{"compound": "Si3H8* → SiH3SiH2SiH2* + H* on CsCl-type RuSi(110), Ru/Si termination, 6.2 CO per nm² precoverage", "system": "in-plane cell area 0.97 nm²", "method": "rev-vdW-DF2", "remark": "this method missed its lab check on clean surfaces' barriers; it may split as it lands", "activation barrier relative to the adsorbed reactant [eV]": 0.60}
{"compound": "the aqueous cleavage of the Si-Ge bond of Si(GeH3)2(OH)-GeH3 (a cluster model of SiGe) by acid hydrolysis with H3O⁺", "system": "3 further explicit waters, etchant at 1 mol/L, direct path with no adduct", "method": "r2SCAN-D4/SMD//B3LYP-D4", "remark": "this method missed its lab check; probably too high, as the hydronium must stay beside the bond", "Gibbs energy change ΔG for forming the prereaction complex from the separated reactants at 25 °C [kJ/mol]": 27.4, "free energy of activation for the first step (Si–O bond formation with Si–Ge bond scission and H transfer) measured from the separated reactants at 25 °C [kJ/mol]": 137.9, "G_rel of the intermediate after bond scission and attachment of a new group to the center (25 °C, reference: separated reactants) [kJ/mol]": 112.7, "Gibbs free energy of TS2 (3 H transfers) relative to the separated reactants at 25 °C [kJ/mol]": 111.3, "G_rel of the product complex (25 °C, reference: infinitely separated reactants) [kJ/mol]": -33.5}
{"compound": "hydroxylated α-Al2O3(0001) with 15.3 bridging OH per nm²", "system": "reaction O-H* + (O)2Ta(NMe2)3* → (O)3Ta(NMe2)2* + HNMe2 (later ligand exchange; following O-H* + Ta(NMe2)5 → O-Ta(NMe2)4* + HNMe2 and then O-H* + O-Ta(NMe2)4* → (O)2Ta(NMe2)3* + HNMe2; the grafted Ta is bonded to two O and one OH of the surface), in-plane supercell area of 1.37 nm²", "method": "r2SCAN+rVV10", "saddle-point distance R(H···N) of the bond formed in the reaction [Å]": 1.20, "TS bond length of the scissile O-H bond [Å]": 1.29, "TS bond length of the scissile Ta-N bond [Å]": 2.25}
{"compound": "oxygen vacancy in amorphous In–Ga–O (In:Ga = 3:1)", "system": "averaged over sites", "method": "DD-PBE0", "remark": "a learned potential made the glass; not checked against measurements; leaves out sites that trap nothing, so probably too deep for the whole film; some of its traps are shallow in r2SCAN, and may ionise in a larger cell", "(2+/0) defect level below the bottom of the conduction band [eV]": -0.14}
{"compound": "interstitial H near the interface of amorphous Al2O3 on SnO(001)", "system": "0.0 Å into the SnO layer from interface 1, coordination 1 O (q = +1) and 1 Sn (q = -1)", "method": "HISS", "remark": "one site in one model; one charge is only metastable; includes a wider rearrangement of the stack; the same calculation in HSE06 missed its lab check", "(+1/-1) charge transition level above the VBM of SnO [eV]": 0.42}
{"compound": "O monovacancy near the interface of ZnO(11-20) capped with amorphous Al2O3", "system": "2.3 Å into the ZnO from interface 1, total charge +2, reaction: H in the O vacancy + H on a nearby anion → the vacancy + H2", "method": "HSE06 hybrid DFT", "remark": "one path at one site in one model; the end was held apart, and is no minimum; the H2 is bound to the site; not checked against measurements", "reaction energy [eV]": 1.22}
{"compound": "hydroxylated ZnO (wurtzite) (0001), 5.6 bridging OH/nm^2", "system": "reaction OH* + H2O2 → OOH* + H2O (surface group's replacement), A = 1.08 nm² per surface cell", "method": "rev-vdW-DF2//r2SCAN+rVV10", "remark": "not checked against measurements; no saddle was found; the barrier from the intact adsorbed state is unknown; the polar slab has an unscreened field; the product isn't quite the equation's", "maximum uphill energy along the full pathway through desorption, from any state to any later one [eV]": 0.85}
{"compound": "Si", "system": "Te_Si-O_i pair, total magnetic moment 0 μB for q = +2 and 1 μB for q = +1", "method": "r2SCAN meta-GGA", "generalised configuration coordinate offset ΔQ between the +2 and +1 charge states [amu^½ Å]": 0.73, "largest shift in atomic position between the relaxed +2 and +1 charge states [Å]": 0.09}
{"compound": "In on Hf's site near the interface of amorphous HfO2 on amorphous In3GaZn2O8", "system": "5.6 Å into the amorphous HfO2 from interface 2, at a site bonded to 6 O", "method": "TASK", "remark": "one site in one model; a metastable level in HSE06; the same calculation in HSE06 missed its lab check", "(0/-1) charge transition level above the a-In3GaZn2O8 VBM [eV]": 0.15}
{"compound": "the gas-phase dissociative electron attachment e⁻ + Te(NH2)(OtBu) → Te(NH2) + OtBu⁻", "method": "ωB97M-V//ωB97X-D3(BJ)", "remark": "not checked against measurements", "0 K thermochemical limit for the reaction [eV]": 0.57}
{"compound": "monoclinic ZrO2", "system": "Tc_Zr, charge -3, spin 1, about C1 symmetry, nucleus: Zr with 7 O at 2.05 to 2.29 Å, 3.19 Å from the atom with the most spin", "method": "PBEsol on HSE06 geometries", "remark": "this charge is never the stable one; the ground state is unsure", "Voronoi atomic spin population ρ [electrons]": 0.008}
{"compound": "interstitial F at the coincidence interface of B20 CoSi(001) with bcc Ta(110)", "system": "one solute atom per 1.15 nm², matched at 6:15 surface cells, rotated by 1°, Ta strained by 2.7% and -3.2%", "method": "r2SCAN meta-GGA", "remark": "not checked against measurements; an idealized interface, with no sites tried inside the Ta; r2SCAN probably overstates its magnetism; may not be fully relaxed; the host has moments that may be an artifact; the interface was relaxed in a higher electronic state", "ground-state-site segregation energy from an interstitial site in bulk CoSi (negative if energetically favourable) [eV]": -4.80}